Computed values

crystal & case & theory & remark & anharmonic frequency (Morse estimate) [cm⁻¹] \\
\hline
α-cristobalite SiO2(101) surface with 4.9 single silanol groups per nm² & band of the O-H stretch of weakly hydrogen-bonded OH bonded to Si (2 modes per cell) at the reacting site after the step O-H* + Si(nPr)Cl3 → O-SiCl3* + C3H8, 1.6 nm² surface cell & r²SCAN+rVV10 & such values missed their lab check in r2SCAN+rVV10; the product may have lower forms; rough for a hydrogen-bonded group & 3559 \\